First-principles data

r2SCAN+rVV10 run on atomic Cl on H/Si(111) with a single H bonded to each top Si atom, θ = 0.87 nm⁻² (remark: a bond of the surface opens) finished: deformation energy of the surface = 1.84 eV, interaction energy of the deformed adsorbate and surface = -3.42 eV, non-local dispersion part of the adsorption energy = -0.12 eV, change in zero-point vibrational energy on adsorption = 0.03 eV, largest harmonic wavenumber of the adsorbed species = 445 1/cm
r2SCAN+rVV10 run on Cr(CO)6 adsorbed on the hydroxylated anatase TiO2 (001) surface (4.7 terminal OH nm⁻²), molecular adsorption, coverage 0.78 nm⁻² (remark: the real surface's reconstruction is left out) finished: deformation energy of the surface = 0.01 eV, molecular deformation energy on adsorption = 0.01 eV, interaction energy of the deformed adsorbate and surface = -0.57 eV, non-local dispersion part of the adsorption energy = -0.37 eV
r2SCAN+rVV10 run on adsorbed HBr on β-Si3N4(0001) with surface densities of 6.0 nm⁻² NH2 and 6.0 nm⁻² NH, molecular adsorption, coverage 0.67 nm⁻² (remark: at best metastable, as a reacted form is lower in r2SCAN+rVV10) finished: deformation energy of the surface = 0.01 eV, molecular deformation energy on adsorption = 0.00 eV, interaction energy of the deformed adsorbate and surface = -0.20 eV, non-local dispersion part of the adsorption energy = -0.11 eV, change in zero-point vibrational energy on adsorption = 0.03 eV, largest harmonic wavenumber of the adsorbed species = 2598 1/cm
r2SCAN+rVV10 run on atomic O adsorbed on bare W(110), coverage 0.88 per nm² finished: deformation energy of the surface = 0.14 eV, interaction energy of the deformed adsorbate and surface = -7.45 eV, non-local dispersion part of the adsorption energy = -0.11 eV, change in zero-point vibrational energy on adsorption = 0.07 eV, largest harmonic wavenumber of the adsorbed species = 522 1/cm
r2SCAN+rVV10 run on SiHMe3 adsorbed on hydroxylated hexagonal La2O3(0001), with 10.0 OH per nm², molecular adsorption, coverage 0.83 nm⁻² (remark: one of several forms of this termination; the surface is metastable, as it has a lower form) finished: deformation energy of the surface = 0.02 eV, molecular deformation energy on adsorption = 0.02 eV, interaction energy of the deformed adsorbate and surface = -0.58 eV, non-local dispersion part of the adsorption energy = -0.35 eV
r2SCAN+rVV10 run on Si2Cl6 adsorbed on bare monoclinic ZrO2(-111), coverage 0.75 per nm², intact (remark: at best metastable, as a reacted form is lower in r2SCAN+rVV10) finished: deformation energy of the surface = 1.30 eV, molecular deformation energy on adsorption = 2.27 eV, interaction energy of the deformed adsorbate and surface = -5.62 eV, non-local dispersion part of the adsorption energy = -0.71 eV
r2SCAN+rVV10 run on SO2 adsorbed on amorphous SiO2 with 4.1 OH per nm², coverage 0.69 per nm², intact (remark: one small patch, and a learned potential made the glass; the surface is metastable, as it has a lower form; at best metastable, as a reacted form is lower in r2SCAN+rVV10) finished: deformation energy of the surface = 0.08 eV, molecular deformation energy on adsorption = 0.01 eV, interaction energy of the deformed adsorbate and surface = -0.69 eV, non-local dispersion part of the adsorption energy = -0.19 eV, change in zero-point vibrational energy on adsorption = 0.03 eV, largest harmonic wavenumber of the adsorbed species = 1337 1/cm
r2SCAN+rVV10 run on SiH3(NEt2) adsorbed on bare TiN(100), molecular adsorption, coverage 0.86 nm⁻² finished: deformation energy of the surface = 0.41 eV, molecular deformation energy on adsorption = 2.48 eV, interaction energy of the deformed adsorbate and surface = -4.79 eV, non-local dispersion part of the adsorption energy = -0.63 eV
r2SCAN+rVV10 run on H adatom on clean Ni(111), θ = 1.20 nm⁻² finished: deformation energy of the surface = 0.01 eV, interaction energy of the deformed adsorbate and surface = -2.94 eV, non-local dispersion part of the adsorption energy = -0.04 eV, change in zero-point vibrational energy on adsorption = 0.18 eV, largest harmonic wavenumber of the adsorbed species = 1148 1/cm
r2SCAN+rVV10 run on Te(iPr)2 adsorbed on hydroxylated α-Al2O3(0001), with 15.3 bridging OH per nm², molecular adsorption, coverage 0.73 nm⁻² finished: deformation energy of the surface = 0.05 eV, molecular deformation energy on adsorption = 0.02 eV, interaction energy of the deformed adsorbate and surface = -0.83 eV, non-local dispersion part of the adsorption energy = -0.45 eV
r2SCAN+rVV10 run on BF3 on the chlorinated monoclinic HfO2(-111) slab, terminal Cl at 2.3 nm⁻² and bridging Cl at 6.9 nm⁻², molecular adsorption, coverage 0.76 nm⁻² finished: deformation energy of the surface = 0.01 eV, molecular deformation energy on adsorption = 0.02 eV, interaction energy of the deformed adsorbate and surface = -0.36 eV, non-local dispersion part of the adsorption energy = -0.15 eV, change in zero-point vibrational energy on adsorption = 0.02 eV, largest harmonic wavenumber of the adsorbed species = 1457 1/cm
r2SCAN+rVV10 run on CH2 on unpassivated, bare Mo(110), molecular adsorption, coverage 0.89 nm⁻² finished: deformation energy of the surface = 0.09 eV, molecular deformation energy on adsorption = 0.51 eV, interaction energy of the deformed adsorbate and surface = -5.41 eV, non-local dispersion part of the adsorption energy = -0.17 eV, change in zero-point vibrational energy on adsorption = 0.10 eV, largest harmonic wavenumber of the adsorbed species = 3020 1/cm
r2SCAN+rVV10 run on H2O2 on an initially clean (110) surface of InP, molecular adsorption, coverage 0.68 nm⁻² (remark: at best metastable, as a reacted form is lower in r2SCAN+rVV10) finished: deformation energy of the surface = 0.10 eV, molecular deformation energy on adsorption = 0.11 eV, interaction energy of the deformed adsorbate and surface = -1.17 eV, non-local dispersion part of the adsorption energy = -0.14 eV, change in zero-point vibrational energy on adsorption = 0.03 eV, largest harmonic wavenumber of the adsorbed species = 3333 1/cm
r2SCAN+rVV10 run on O3 on unpassivated, bare Ir(111), molecular adsorption, coverage 0.98 nm⁻² (remark: at best metastable, as a reacted form is lower in r2SCAN+rVV10) finished: deformation energy of the surface = 0.15 eV, molecular deformation energy on adsorption = 1.47 eV, interaction energy of the deformed adsorbate and surface = -4.53 eV, non-local dispersion part of the adsorption energy = -0.29 eV, change in zero-point vibrational energy on adsorption = 0.01 eV, largest harmonic wavenumber of the adsorbed species = 723 1/cm
r2SCAN+rVV10 run on N2H4 adsorbed on AlN(0001) with NH2 on 3/4 of the top Al atoms and NH3 on the remaining 1/4, molecular adsorption, coverage 1.00 nm⁻² (remark: the slab has an unscreened polarization field) finished: deformation energy of the surface = 0.06 eV, molecular deformation energy on adsorption = 0.00 eV, interaction energy of the deformed adsorbate and surface = -0.45 eV, non-local dispersion part of the adsorption energy = -0.14 eV, change in zero-point vibrational energy on adsorption = 0.04 eV, largest harmonic wavenumber of the adsorbed species = 3539 1/cm
r2SCAN+rVV10 run on EtNH2 adsorbed on bare NiSi(010), in the setting Pnma, whose b is the shortest axis, molecular adsorption, coverage 0.89 nm⁻² (remark: the thin slab distorts; the surface is metastable, as it has a lower form) finished: deformation energy of the surface = 0.05 eV, molecular deformation energy on adsorption = 0.06 eV, interaction energy of the deformed adsorbate and surface = -1.85 eV, non-local dispersion part of the adsorption energy = -0.32 eV